crystal, space group, system, method, remark, result, experimental value
K3NaMoWO8, "P3m1, No. 156", -, DFT-PBEsol, -, mean electronic relative permittivity 2.737; long-wavelength refractive index (mean over directions) 1.654; birefringence (extraordinary less ordinary index) 0.033, -
LaCu2BiO2S2, P4mm, -, MS-B86bl, -, volume 17 Å³ per atom, -
TiMo2Ga9, Fmmm, -, DFT-HSE06, -, computed band gap 0.0 eV, -
Zr3TaC, "Pm-3m, No. 221", -, HISS, -, bulk modulus 161 GPa, -
Ir, "R-3m, No. 166", -, HISS, -, computed band gap 0.0 eV, "Ir (fcc, Fm-3m): band gap 0 eV (a metal, no gap)"
RbFeO3, R-3m, -, DFT-PBEsol, -, computed band gap 0.0 eV, -
SrCa3Sn2O8, "Pm, No. 6", -, r²SCAN+D3(BJ)-ATM, -, mean electronic relative permittivity 3.668; long-wavelength refractive index (mean over directions) 1.915, -
Ba8Zn3Cd, "C2/m, No. 12", -, DFT-r2SCAN, -, density 4.377 g/cm³; mean distance to the nearest neighbour 3.502 Å; lattice constant a 11.81 Å; lattice constant b 11.81 Å; lattice constant c 8.205 Å; β of the conventional cell 111.1 °, -
Sb3AlSe2S2Te2, "Cm, No. 8", -, TASK, -, hole mass (harmonic mean over directions) 0.480 m_e, -
CsRbH2Cl4, "I422, No. 97", -, DFT-r2SCAN, -, static permittivity 8, -
TiTa2NbC2, Pm, -, r²SCAN+rVV10, -, density of states within about 0.2 eV of the Fermi level 0.574 states/eV per atom, -
CsRb2BiF6, "R3, No. 146", +1% biaxial strain in the (0001) plane, DFT-r2SCAN, -, lowest optical phonon at the zone centre (negative if imaginary) 62.29 cm⁻¹; mean electronic relative permittivity 2.175; long-wavelength refractive index (mean over directions) 1.475; birefringence (extraordinary less ordinary index) -0.017, -
3R-WS2, -, +2.4% uniaxial strain along [1-100], HSE06+D3(BJ), -, computed smallest direct gap 2.175 eV, "unstrained WS2 (3R, R3m): smallest direct gap 2.06 eV (77 K, A exciton transition energy, exciton binding not added)"
Sn2TiS3Se3, P3m1, -, DFT (LDA), doubtful: it includes the strain energy of another functional's geometry, energy of formation -0.6 eV per atom, -
BaCaGa, P4/nmm, -, DFT-r2SCAN, -, density 3.803 g/cm³; mean distance to the nearest neighbour 3.262 Å; lattice constant a 3.951 Å; lattice constant c 13.82 Å; mean distance from the Ga site to its 12 nearest neighbours 3.538 Å, -
Hf2SnSSe5, "P3m1, No. 156", -, PET-OMAD-S+D3(BJ) (machine-learned potential), -, shear modulus (Hill average) 28.20 GPa; Young's modulus (Hill average) 69.78 GPa; elastic constant C11 118.5 GPa; elastic constant C12 28.49 GPa; elastic constant C13 18.14 GPa; elastic constant C33 58.22 GPa, -
Sn2S3Te, "P-3m1, No. 164", +1% biaxial strain in the (0001) plane, rVV10, -, volume 26 Å³ per atom, -
La6InAgZn4, "I4/mmm, No. 139", +2.4% uniaxial strain along [001], PET-OMat-S (machine-learned potential), without LO-TO splitting, top optical phonon 124 cm⁻¹, -
SrAgSeCl, "P4/nmm, No. 129", -, DFT-HSE06, -, computed band gap 2.0 eV, -
WNi6Zn, "P4/mmm, No. 123", +2% biaxial strain in the (001) plane, DFT-PBEsol, -, "density of states within about 0.2 eV of the Fermi level 0.310 states/eV per atom; energy relative to the unstrained cell 8.019 meV/atom; mean in-plane stress, positive in tension 5.471 GPa", -
Ca3Ga2O6, "I4/mmm, No. 139", at 9 GPa, DFT-r2SCAN, -, lattice constant a 3.703 Å; lattice constant c 18.53 Å; density 4.650 g/cm³; mean distance to the nearest neighbour 1.969 Å; shortest distance from Ga to its first shell of neighbours 1.837 Å; longest distance from Ga to its first shell of neighbours 1.890 Å, -
CaMnS2O8, C2/m, -, DFT-PBEsol, doubtful: two programs disagree under PBEsol, lowest optical phonon at the zone centre (negative if imaginary) -25.20 cm⁻¹, -
CaSnP2O8, "C2/m, No. 12", -, DFT-r2SCAN, -, lowest optical phonon at the zone centre (negative if imaginary) 22.47 cm⁻¹, -
β-GaS, "P63/mmc, No. 194", -0.75% uniaxial strain along [0001], HSE06+D3(BJ), -, computed smallest direct gap 2.707 eV, "unstrained GaS (hexagonal layered, P63/mmc): smallest direct gap 3.1 eV"